{"formula": "MgCd3SSe3", "sg": "R3m, #160", "case": "+1% (0001) biaxial strain", "xc": "hybrid DFT (HSE06)", "remark": "without LO-TO splitting", "maximum zone-center phonon frequency (no LO-TO splitting) [cm-1]": 303}